Simulation summary

## Ti-Nb-Ru-Al compound Ti2NbRuAl4 in Pmmm, no. 47, W_Nb center, 1 in 4
BLYP results
electronic DOS in a window of about ±0.4 eV centered on the Fermi energy: 0.654 states/eV per atom

## Ti3Fe8Pt in P3m1, neutral Ti vacancy (next to 12 Fe, 1 Pt and 3 Ti), 36-atom cell, from the pure elements
DFT (PBEsol) results
formation energy: 4.09 eV

## PtAgBi6 in R-3, (11-20) surface, 7.0 Å film
DFT (PBEsol) results
work function Φ: 3.99 eV

## ordered ZnS0.375Te0.625 in Pm, no. 6, Cu_Zn center (site 6 of 8), 1 in 16
DFT (r2SCAN) results
lattice parameter a: 9.848 Å
unit cell dimension b: 4.081 Å
length of lattice vector c: 9.864 Å
average distance from the dopant site to its 4 nearest neighbors: 2.479 Å
ΔV/V (per-atom volumes): -1.138 %

## Hf3S3Se2Te in Cm, no. 8, two-dimensional structure, 1 layer
DFT-LDA results
remark: doubtful
E_vac − E_VBM: 5.32 eV

## Ag-Al compound Ag5Al in Pmmn, no. 59, Si_Al center, 1 in 4
hybrid DFT (HSE06) results
electronic DOS in a window of about ±0.4 eV centered on the Fermi energy: 0.245 states/eV per atom

## tantalum niobium carbide (TaNb5C3) in R3, no. 146, Ti_Ta center, 1 in 4
DFT (PBEsol) results
ΔE_sub: -0.05 eV

## Nb-Ru-Pt compound Nb14RuPt in Cmmm, no. 65, V_Nb^{0} center (site 4 of 6), 32-atom cell, from the pure elements
DFT (r2SCAN) results
formation energy: 2.80 eV